DFT results

Hf₇TiSn₈F₄₈ [Fm3̄m, cubic], element: F by r2SCAN-L => mean ¹⁹F isotropic shielding 139 ppm, σ(¹⁹F) spread between sites 154 ppm